Formula	Space group	Functional	Remark	Mixing energy relative to GeSn$_{5}$N$_{8}$ and GeHf$_{5}$N$_{8}$ in the Pm structure [meV/atom]
GeHf$_{3}$Sn$_{2}$N$_{8}$	#6	PET-OMat-S+D3(BJ) (machine-learned potential)	doubtful: the cell and its end members may not have kept one structure	21.26